Calculated properties

1. rhombohedral YOF (R-3m): the Bethe-Salpeter equation (on r2SCAN's bands) binding energy of the lowest singlet exciton by the Bethe-Salpeter equation 1.252 eV, height of the first bright exciton above the lowest singlet 329 meV, total oscillator strength of the first bright exciton 0.17 per nm³, height of the lowest singlet exciton above the lowest triplet 86.3 meV
2. CuNbCl6 (R3): the Bethe-Salpeter equation (on r2SCAN's bands) binding energy of the lowest singlet exciton by the Bethe-Salpeter equation 0.603 eV, total oscillator strength of the first bright exciton 1.01 per nm³, height of the lowest singlet exciton above the lowest triplet 43.3 meV
3. sodium strontium oxide Na2Sr2O3 (R-3m, rhombohedral): the Bethe-Salpeter equation (on r2SCAN's bands) binding energy of the lowest singlet exciton by the Bethe-Salpeter equation 0.562 eV, height of the first bright exciton above the lowest singlet 0.000 meV, total oscillator strength of the first bright exciton 3.17 per nm³, best-polarised oscillator strength of the first bright exciton 4.8 per nm³
4. alpha-Na3AlH6: the Bethe-Salpeter equation (on r2SCAN's bands) binding energy of the lowest singlet exciton by the Bethe-Salpeter equation 0.666 eV, separation of the lowest singlet from the first that isn't dark 638 meV
5. PbCl2-type SnCl2: the Bethe-Salpeter equation (on r2SCAN's bands) binding energy of the lowest singlet exciton by the Bethe-Salpeter equation 0.334 eV, height of the first bright exciton above the lowest singlet 0.000 meV, total oscillator strength of the first bright exciton 0.29 per nm³, best-polarised oscillator strength of the first bright exciton 0.9 per nm³, height of the lowest singlet exciton above the lowest triplet 276.0 meV
6. NaInSiO4 (Pnma), gap: G0W0: the Bethe-Salpeter equation (on r2SCAN's bands) binding energy of the lowest singlet exciton by the Bethe-Salpeter equation 0.569 eV, height of the first bright exciton above the lowest singlet 314 meV, separation of the lowest singlet from the first that isn't dark 314 meV, total oscillator strength of the first bright exciton 0.35 per nm³, best-polarised oscillator strength of the first bright exciton 1.1 per nm³, height of the lowest singlet exciton above the lowest triplet 75.4 meV
7. LiCa2NS (P4/mmm, tetragonal), gap: G0W0: the Bethe-Salpeter equation (on r2SCAN's bands) binding energy of the lowest singlet exciton by the Bethe-Salpeter equation 0.158 eV, separation of the first bright exciton from the lowest singlet 0.000 meV, separation of the lowest singlet from the first that isn't dark 0.000 meV, total oscillator strength of the first bright exciton 0.21 per nm³, best-polarised oscillator strength of the first bright exciton 0.3 per nm³, height of the lowest singlet exciton above the lowest triplet 4.6 meV
8. Li3Ge4Br11 (C2/m, monoclinic): the Bethe-Salpeter equation (on r2SCAN's bands) binding energy of the lowest singlet exciton by the Bethe-Salpeter equation 0.450 eV, height of the first bright exciton above the lowest singlet 78 meV, separation of the lowest singlet from the first that isn't dark 78 meV, total oscillator strength of the first bright exciton 0.15 per nm³, best-polarised oscillator strength of the first bright exciton 0.4 per nm³, height of the lowest singlet exciton above the lowest triplet 423.2 meV
9. Cs2NaSbCl6 double perovskite (Fm-3m, cubic): the Bethe-Salpeter equation (on r2SCAN's bands) binding energy of the lowest singlet exciton by the Bethe-Salpeter equation 0.859 eV, height of the first bright exciton above the lowest singlet 0.000 meV, total oscillator strength of the first bright exciton 2.79 per nm³, height of the lowest singlet exciton above the lowest triplet 1039.8 meV
10. P2O3S2 (C2, monoclinic), gap: G0W0: the Bethe-Salpeter equation (on r2SCAN's bands) binding energy of the lowest singlet exciton by the Bethe-Salpeter equation 1.711 eV, height of the first bright exciton above the lowest singlet 208 meV, separation of the lowest singlet from the first that isn't dark 0.000 meV, total oscillator strength of the first bright exciton 0.21 per nm³, best-polarised oscillator strength of the first bright exciton 0.6 per nm³, height of the lowest singlet exciton above the lowest triplet 743.7 meV
11. CsRbCu2Se2 (Amm2): the Bethe-Salpeter equation (on r2SCAN's bands) binding energy of the lowest singlet exciton by the Bethe-Salpeter equation 0.598 eV, height of the first bright exciton above the lowest singlet 0.000 meV, separation of the lowest singlet from the first that isn't dark 0.000 meV, total oscillator strength of the first bright exciton 2.38 per nm³, best-polarised oscillator strength of the first bright exciton 7.1 per nm³, height of the lowest singlet exciton above the lowest triplet 83.2 meV
12. Cs2NbO2N (Pnma, orthorhombic): the Bethe-Salpeter equation (on r2SCAN's bands) binding energy of the lowest singlet exciton by the Bethe-Salpeter equation 0.963 eV, height of the first bright exciton above the lowest singlet 1 meV, separation of the lowest singlet from the first that isn't dark 1 meV, total oscillator strength of the first bright exciton 2.34 per nm³, best-polarised oscillator strength of the first bright exciton 7.0 per nm³, height of the lowest singlet exciton above the lowest triplet 139.2 meV
13. LiPHF5 (P-1, triclinic), gap: G0W0: the Bethe-Salpeter equation (on r2SCAN's bands) binding energy of the lowest singlet exciton by the Bethe-Salpeter equation 3.126 eV, total oscillator strength of the first bright exciton 3.05 per nm³, best-polarised oscillator strength of the first bright exciton 9.2 per nm³, height of the lowest singlet exciton above the lowest triplet 1052.6 meV
14. RbN4Cl (P-4m2): the Bethe-Salpeter equation (on r2SCAN's bands) binding energy of the lowest singlet exciton by the Bethe-Salpeter equation 1.991 eV
15. AlN (P63/mmc), gap: G0W0: the Bethe-Salpeter equation (on r2SCAN's bands) binding energy of the lowest singlet exciton by the Bethe-Salpeter equation 0.182 eV, height of the first bright exciton above the lowest singlet 0.000 meV, height of the lowest singlet exciton above the lowest triplet 16.7 meV; vs observed: AlN (wurtzite, P63mc): exciton binding energy = 52 meV (A exciton)
16. ZnB28N28 (P321), gap: G0W0: the Bethe-Salpeter equation (on r2SCAN's bands) binding energy of the lowest singlet exciton by the Bethe-Salpeter equation 1.211 eV, height of the first bright exciton above the lowest singlet 0.000 meV, separation of the lowest singlet from the first that isn't dark 0.000 meV, total oscillator strength of the first bright exciton 1.58 per nm³, best-polarised oscillator strength of the first bright exciton 2.4 per nm³, height of the lowest singlet exciton above the lowest triplet 1807.2 meV